Formula, Symmetry, Case, Functional, Remark, Magnetic moment [μ_B/atom]
rock-salt AmP (0 0 1) surface, -, 14.0 Å thin film, DFT-PBEsol, -, 3.00
BaPbFeNbO6, F-43m, -, BLYP, -, 0.50
MnFe₂Ni₂ (0001) surface, No. 166, 4.0 Å thin film, DFT-PBEsol, -, 2.25
MnCo₂ (0 0 1) surface, No. 63, 7.8 Å thin film, vdW-DF2, -, 0.34
Mn3VCr3Ru, Pmmm, -, DFT-PBEsol, doubtful, 0.44
full-Heusler TiMn2Ge, Fm-3m, "(110) surface, 6.1 Å film", DFT-r2SCAN, doubtful, 1.03
InMnI₃ (1 1 0) surface, No. 12, 8.5 Å thin film, DFT-r2SCAN, not the ground state, 1.00
Pd5Ni, R32, -, vdW-DF2, -, 0.42
NdRu₂P₂, No. 139, -, DFT-PBEsol, not the ground state, 0.69
VPd₂NiGe₂, No. 115, -, DFT-PBEsol, -, 0.37
FePt₂Au, No. 123, -, DFT-PBEsol, -, 0.88
FeCo₄NiPd₂, No. 8, -, DFT-r2SCAN, -, 1.47
CsMnBiCl₆ (112̄0) surface, No. 149, 13.7 Å thin film, DFT-PBEsol, -, 0.56
Hf₂CrN₃ (0 0 1) surface, No. 71, 13.8 Å thin film, DFT-HSE06, -, 0.54
Fe₂Pt₂Ni₃ (1 0 0) surface, No. 12, 4.1 Å thin film, DFT-r2SCAN, -, 1.38
Sc3CoIn2, P4/mmm, "(110) surface, 4.5 Å film", vdW-DF2, -, 0.00
FeRh₂Al₈, -, "(001)-oriented slab, thickness t ≈ 11 Å (ordered-cell indices), In substitution at the outermost Al sites", HISS, doubtful, 0.11
perovskite YFeO₃ (0 0 1) surface, -, 7.7 Å thin film, DFT-HSE06, "doubtful: the run may have ended in a false, metastable or unconverged electronic or spin state", 0.73
rhombohedral NdOF (0001) surface, -, 6.5 Å thin film, HISS, -, 1.00
Fe₃Co₂Ni, No. 156, -, DFT-PBEsol, not the ground state, 1.28
IrCo (112̄0) surface, No. 187, 7.9 Å thin film, DFT-r2SCAN, -, 1.36
PdNiP, -, "(100)-oriented slab, thickness t ≈ 14 Å (ordered-cell indices), Mn substitution at the outermost Ni sites", DFT-HSE06, -, 0.28
Gd₂CCl (112̄0) surface, No. 166, 5.5 Å thin film, DFT-r2SCAN, -, 3.75
Co4Pt4Ni, I4/mmm, -, DFT (LDA), -, 0.93
NaFeH₃ (112̄0) surface, No. 194, 5.0 Å thin film, DFT-PBEsol, -, 0.35
Mn2Ni4Au2N, I4/mmm, -, PBEsol+SOC, not the ground state, 0.91
GdCu, Pm-3m, -, DFT-PBEsol, -, 3.59
Sc₄FeRh₃ (1 0 0) surface, No. 139, 4.5 Å thin film, DFT-HSE06, -, 0.32
MnSbTe, P3m1, -, rev-vdW-DF2+SOC, -, 0.91
Zr5RuCo4, P4/mmm, "(110) surface, 6.7 Å film", DFT-HSE06, -, 0.32
LaU₃As₄, No. 221, -, HISS, "doubtful: the cells may be in different spin or electronic states, so their differences needn't come from the stated change", 0.94
BaMoF₆ (112̄0) surface, No. 166, 11.2 Å thin film, DFT-PBEsol, -, 0.25